optB88-vdW run on Au2AgSn3In2 in P-4m2 finished: density of states N(E) averaged over approximately E_F ± 0.2 eV = 0.420 states/eV per atom
DFT (r2SCAN) run on Ca1 S2 Sc1 in P6₃/mmc, lattice fixed to that of CaYS₂ finished: density of states N(E) averaged over approximately E_F ± 0.2 eV = 0.502 states/eV per atom
r²SCAN+D3(BJ)+SOC run on BaCa4Cd in P4/mmm finished: density of states N(E) averaged over approximately E_F ± 0.2 eV = 1.053 states/eV per atom
DFT (r2SCAN) run on Au1 C2 P1 V4 in P6̄m2 finished: density of states N(E) averaged over approximately E_F ± 0.2 eV = 0.664 states/eV per atom